formula; symmetry; functional; volume [Å^3/atom]
Co9FeGe20; R-3m; r²SCAN; 14.8
NaCaP; P-62m; r²SCAN; 22.6
MgO6Ra2U; Fm-3m; r²SCAN; 15.4
lithium magnesium nitride; P42/mmc; r²SCAN; 10.2